Simulation summary

revTPSS gives tetragonal ordered Hf₀.₅Zr₀.₅Nb₂Al₄ (P4/mmm, No. 123) a calculated bandgap energy of 0.00 eV.